Simulation summary

At the DFT-LDA level, tetragonal (P42/nmc) ZrO₂:Sc with Sc at a cation-site fraction of 18.8% and compensating V_O at an O-site fraction of 4.69% (σ = 0, single SQS configuration, Zr₂₆Sc₆O₆₁) (remark: not checked against measurements) shows an average high-frequency dielectric constant ε∞ of 5.43. According to DFT-LDA, the tetragonal P42/nmc phase of Hf₀.₅Zr₀.₅O₂ with Si on 3.12% of the cation sublattice and charge-uncompensated vacancies on 3.12% of the O sublattice (σ = 0, single SQS configuration, Zr₁₆Hf₁₅SiO₆₂) (remark: not checked against measurements) has an average high-frequency dielectric constant ε∞ of 5.97. At the HSE06 hybrid DFT level, O-deficient, Gd-doped monoclinic HfO₂ (P21/c), 6.25% of cation sites holding Gd and 1.56% of O sites empty for charge neutrality (σ = 0, single SQS configuration, Hf₃₀Gd₂O₆₃) (remark: not checked against measurements) shows an average high-frequency dielectric constant ε∞ of 4.21. At the HSE06 hybrid DFT level, tetragonal (P42/nmc) Hf₀.₅Zr₀.₅O₂:Nd with Nd at a cation-site fraction of 12.5% and compensating V_O at an O-site fraction of 3.12% (σ = 0, single SQS configuration, Hf₁₄Zr₁₄Nd₄O₆₂) (remark: not checked against measurements) shows an average high-frequency dielectric constant ε∞ of 4.52. At the HSE06 hybrid DFT level, monoclinic (P21/c) Hf0.5Zr0.5O2 with La on 3.12% of the cation sites and F on 1.56% of the anion sites (stress-free, one quasi-random Zr16Hf15LaO63F cell) (remark: not checked against measurements) shows an average high-frequency dielectric constant ε∞ of 4.36. At the r²SCAN+rVV10 level, tetragonal (P42/nmc) ZrO₂:Lu with Lu at a cation-site fraction of 6.25% and compensating V_O at an O-site fraction of 1.56% (on a (111) polar-phase template at -2% epitaxial strain, in its own energetically favored orientation, one Zr₃₀Lu₂O₆₃ quasirandom configuration) (remark: not checked against measurements) shows an average high-frequency dielectric constant ε∞ of 5.03. At the DFT-LDA level, polar orthorhombic (Pca21) ZrO2 with Al on 3.12% of the cation sites and F on 1.56% of the anion sites (stress-free, one quasi-random Zr31AlO63F cell) (remark: not checked against measurements) shows an average high-frequency dielectric constant ε∞ of 5.40. At the r²SCAN+rVV10 level, the tetragonal (P42/nmc) phase of Hf₀.₅Zr₀.₅O₂ with cation-site Al on 12.5% of cation sites and anion-site F on 6.25% of anion sites (σ = 0, single SQS configuration, Hf₁₄Zr₁₄Al₄O₆₀F₄) (remark: not checked against measurements; the tetragonal cell is distorted, and is tetragonal only on average) shows an average high-frequency dielectric constant ε∞ of 4.58. At the r²SCAN+rVV10 level, tetragonal (P42/nmc) Hf₀.₅Zr₀.₅O₂:Y with Y at a cation-site fraction of 12.5% and compensating V_O at an O-site fraction of 3.12% (σ = 0, single SQS configuration, Hf₁₄Zr₁₄Y₄O₆₂) (remark: not checked against measurements) shows an average high-frequency dielectric constant ε∞ of 4.79. According to DFT-LDA, tetragonal (P42/nmc) Hf0.5Zr0.5O2 with Er on 18.8% of the cation sites and compensating vacancies on 4.69% of the O sites (stress-free, one quasi-random Hf13Zr13Er6O61 cell) (remark: not checked against measurements; the tetragonal cell is distorted, and is tetragonal only on average; nearer to cubic than to tetragonal) has an average high-frequency dielectric constant ε∞ of 5.17. According to DFT-LDA, polar orthorhombic (Pca21) Hf0.5Zr0.5O2 with Sb on 12.5% of the cation sites and compensating vacancies on 3.12% of the O sites (stress-free, one quasi-random Hf14Zr14Sb4O62 cell) (remark: not checked against measurements) has an average high-frequency dielectric constant ε∞ of 5.59. At the HSE06 hybrid DFT level, tetragonal (P42/nmc) HfO2 with V on 12.5% of the cation sites and compensating vacancies on 3.12% of the cation sites (stress-free, one quasi-random Hf27V4O64 cell) (remark: not checked against measurements; the tetragonal cell is distorted, and is tetragonal only on average) shows an average high-frequency dielectric constant ε∞ of 4.53. According to HSE06 hybrid DFT, O-deficient, Lu-doped monoclinic ZrO₂ (P21/c), 6.25% of cation sites holding Lu and 1.56% of O sites empty for charge neutrality (σ = 0, single SQS configuration, Zr₃₀Lu₂O₆₃) (remark: not checked against measurements) has an average high-frequency dielectric constant ε∞ of 4.44. At the GGA-PBEsol level, tetragonal (P42/nmc) Hf0.5Zr0.5O2 with Ti on 6.25% of the cation sites (clamped to the polar phase's (111) plane at -3% biaxial strain, in its own lowest orientation, one quasi-random Hf15Zr15Ti2O64 cell) (remark: not checked against measurements; the tetragonal cell is distorted, and is tetragonal only on average) shows an average high-frequency dielectric constant ε∞ of 5.30. According to HSE06 hybrid DFT, tetragonal (P42/nmc) Hf0.5Zr0.5O2 with Be on 6.25% of the cation sites and compensating vacancies on 3.12% of the O sites (stress-free, one quasi-random Hf15Zr15Be2O62 cell) (remark: not checked against measurements; the tetragonal cell is distorted, and is tetragonal only on average) has an average high-frequency dielectric constant ε∞ of 4.38. At the r²SCAN+rVV10 level, monoclinic ZrO₂ (P21/c), 6.25% Ce on cation sites, with adjacent dopant planes stacked along the polar phase's c axis (fully relaxed Zr₃₀Ce₂O₆₄ supercell) (remark: not checked against measurements) shows an average high-frequency dielectric constant ε∞ of 5.01.